WTiCSi in R3m
functional: PBE+rVV10L
density of electronic states g(E) within roughly 0.2 eV on either side of the Fermi level: 0.744 states/eV per atom
average Fermi velocity: 3.823 10⁵ m/s

NbVN2 in Pmm2, under biaxial strain of +1.5% in the (001) plane
functional: DFT-PBEsol
cell length a: 2.791 Å
cell length b: 2.881 Å
cell length c: 4.854 Å
density: 7.313 g cm⁻³
mean nearest-neighbour (NN) spacing: 2.128 Å
shortest N–neighbor distance in the first coordination shell: 2.098 Å